Simulation summary

Compound & Symmetry & Case & Method & Specific surface energy [J/m²] \\
\hline
half-Heusler LiAuSb & - & (110)-oriented surface & DFT-r2SCAN & 0.65 \\
cubic La3Al & Pm-3m, #221 & (211)-oriented surface & r²SCAN+rVV10 & 1.06 \\
cubic LiRuGa2 & Fm-3m, #225 & (111)-oriented surface, differently terminated & r²SCAN+rVV10 & 1.24 \\
tetragonal RbPd2S2 & I4/mmm, #139 & (101)-oriented surface & DFT-r2SCAN & 0.06 \\